Simulation summary

Task: estimate the DFT (r2SCAN) result for Gd1 Pt5 Sb1(0001) (R-3).
Answer: surface energy 1.4 J/m²

Task: estimate the r2SCAN+U result for wolframite-type MgMoO4(1 1 0) (P2/c).
Answer: surface energy 0.7 J/m²

Task: estimate the DFT (r2SCAN) result for the (011) surface of Ti3O5 (Cmcm).
Answer: surface energy 1.0 J/m²

Task: estimate the DFT (r2SCAN) result for the (100) surface of Bi3TeO7 (C2221) (remark: perhaps lowered by a distortion).
Answer: surface energy 0.0 J/m²

Q: What does DFT (r2SCAN) give for the (100) surface of Y2HfO5 (Cmcm)?
A: The surface energy is 1.0 J/m².

Task: estimate the DFT (r2SCAN) result for ordered Sr0.75Ca0.25TiO3(1 2 1) (Pm).
Answer: surface energy 1.2 J/m²

Q: What does DFT (r2SCAN) give for Bi1 Cs1 Hg2(1 0 1) (Pnma) (remark: perhaps lowered by a distortion)?
A: The surface energy is 0.2 J/m².

Q: What does r2SCAN+rVV10 give for Sn2 Te3(1 0 3) (Pnma) (remark: perhaps lowered by a distortion)?
A: The surface energy is 0.5 J/m².

Task: estimate the DFT (r2SCAN) result for Ag1 Cu2 S4 Ta1(1 0 0) (P-42m).
Answer: surface energy 0.5 J/m²

Task: estimate the DFT (r2SCAN) result for the (151) surface of Hf2Ga3Al (Cmmm).
Answer: surface energy 1.5 J/m²

Q: What does DFT (r2SCAN) give for As1 P1 Si1 Zn1(2 0 -1) (Cc)?
A: The surface energy is 0.9 J/m².

Task: estimate the DFT (r2SCAN) result for L12 Pt3Al(2 2 1).
Answer: surface energy 2.0 J/m²

Task: estimate the r2SCAN+rVV10 result for the (10-10) surface of PdBi (P63/mmc).
Answer: surface energy 0.9 J/m²

Q: What does DFT (r2SCAN) give for O32 Pt7 S8 Sn1(1 1 0) (P-1) (remark: perhaps lowered by a distortion)?
A: The surface energy is 0.4 J/m².

Task: estimate the DFT (r2SCAN) result for C14 NbMn2(11-22).
Answer: surface energy 2.3 J/m²

Task: estimate the DFT (r2SCAN) result for Mg1 N3 Zr4(0001) (P6_3/mmc).
Answer: surface energy 1.3 J/m²